{"compound": "WGeSi", "space_group": "C2/m, no. 12", "system": "(001) face, film thickness 6.1 Å", "method": "PET-OMAD-S (machine-learned potential)", "surface energy [J m⁻²]": 1.6}
{"compound": "CdCl₂", "space_group": "Pnnm, no. 58", "system": "(001) face, film thickness 9.7 Å", "method": "PBEsol", "surface energy [J m⁻²]": 0.4}
{"compound": "perovskite ZrBaS₃", "space_group": "Pnma, no. 62", "system": "(100) face, film thickness 7.1 Å", "method": "r²SCAN", "surface energy [J m⁻²]": 0.5}
{"compound": "WCr2P3", "space_group": "P-6m2", "system": "(11-20) surface, 6.2 Å film", "method": "MACE-MPA-0 (machine-learned potential)", "surface energy [J m⁻²]": 2.1}
{"compound": "ordered Mg₀.₅Cd₀.₂₅Zn₀.₂₅O", "space_group": "R3m, no. 160", "system": "(112̄0) face, film thickness 4.7 Å", "method": "PBE", "surface energy [J m⁻²]": 1.3}
{"compound": "β-Si₃N₄", "system": "(0001) face, film thickness 7.3 Å", "method": "PBEsol+D3(BJ)", "remark": "doubtful: it includes the strain energy of another functional's geometry", "surface energy [J m⁻²]": 3.3, "lab value": "Si3N4 (phase not stated): mean surface energy 1.8 J/m² (powder, clean, not oxidised)"}
{"compound": "RhLaSi₃", "space_group": "I4mm, no. 107", "system": "(100) face, film thickness 6.4 Å", "method": "r²SCAN", "surface energy [J m⁻²]": 1.2}
{"compound": "B3 AlSb", "system": "(110) face, film thickness 4.4 Å", "method": "PET-OMat-S (machine-learned potential)", "surface energy [J m⁻²]": 0.5}
{"compound": "ordered In₀.₅Ga₀.₅Te", "space_group": "R3̄m, no. 166", "system": "(112̄0) face, film thickness 8.5 Å", "method": "LDA (VWN)", "remark": "doubtful: it includes the strain energy of another functional's geometry", "surface energy [J m⁻²]": 0.4}
{"compound": "ZnPtY₂", "space_group": "P4/mmm, no. 123", "system": "(110) face, film thickness 12.6 Å", "method": "LDA", "remark": "doubtful: it includes the strain energy of another functional's geometry", "surface energy [J m⁻²]": 1.3}
{"compound": "Al₂CuNi", "space_group": "P4/mmm, no. 123", "system": "(110) face, film thickness 8.3 Å", "method": "PBE", "surface energy [J m⁻²]": 1.3}
{"compound": "WMoGeSi3", "space_group": "Amm2", "system": "(010) surface, 4.6 Å film", "method": "r²SCAN", "surface energy [J m⁻²]": 2.1}
{"compound": "rutile (TiO₂)", "system": "(001) face, film thickness 4.4 Å", "method": "PET-MAD-S 1.6 (machine-learned potential)", "surface energy [J m⁻²]": 2.3, "lab value": "TiO2 (rutile, P42/mnm): mean surface energy 2.2 J/m² (surface enthalpy)"}
{"compound": "Ga4AlSb5", "space_group": "R3m", "system": "(11-20) surface, 4.3 Å film", "method": "PBE", "remark": "doubtful: it includes the strain energy of another functional's geometry", "surface energy [J m⁻²]": 0.4}
{"compound": "rutile VO₂", "space_group": "P4₂/mnm, no. 136", "system": "(100) face, film thickness 6.8 Å", "method": "PET-OMAD-S (machine-learned potential)", "surface energy [J m⁻²]": 0.8}
{"compound": "Ti₂ZrC", "space_group": "P6₃/mmc, no. 194", "system": "(112̄0) face, film thickness 6.1 Å", "method": "PET-OMAD-S (machine-learned potential)", "surface energy [J m⁻²]": 2.4}
{"compound": "ordered Ga₀.₅Al₀.₅As₀.₅Sb₀.₅", "space_group": "P3m1, no. 156", "system": "(112̄0) face, film thickness 6.3 Å", "method": "r²SCAN", "remark": "doubtful: it includes the strain energy of another functional's geometry", "surface energy [J m⁻²]": 0.6}
{"compound": "ordered PbS₀.₂Se₀.₄Te₀.₄", "space_group": "R3m, no. 160", "system": "(112̄0) face, film thickness 6.6 Å", "method": "PET-MAD-S 1.6 (machine-learned potential)", "surface energy [J m⁻²]": 0.5}
{"compound": "sanmartinite (WZnO₄)", "system": "(010) face, film thickness 5.8 Å", "method": "vdW-DF-cx", "surface energy [J m⁻²]": 0.6}
{"compound": "GaAlSb2", "space_group": "P-4m2", "system": "(100) surface, 19.6 Å film", "method": "PET-OMAD-S+D3(BJ) (machine-learned potential)", "surface energy [J m⁻²]": 0.8}
{"compound": "NiAg2Cu2Al5", "space_group": "Cm", "system": "(010) surface, 4.1 Å film", "method": "r²SCAN", "remark": "doubtful: it includes the strain energy of another functional's geometry", "surface energy [J m⁻²]": 1.3}
{"compound": "HgRu₂Si", "space_group": "P4/mmm, no. 123", "system": "(110) face, film thickness 6.2 Å", "method": "PBE", "remark": "doubtful: it includes the strain energy of another functional's geometry", "surface energy [J m⁻²]": 1.3}
{"compound": "C14 Co₂Ta", "system": "(101̄0) face, film thickness 8.1 Å", "method": "r²SCAN", "surface energy [J m⁻²]": 3.0}
{"compound": "Ag2Cd", "space_group": "Immm", "system": "(001) surface, 13.5 Å film", "method": "PBEsol", "remark": "doubtful: it includes the strain energy of another functional's geometry", "surface energy [J m⁻²]": 1.1}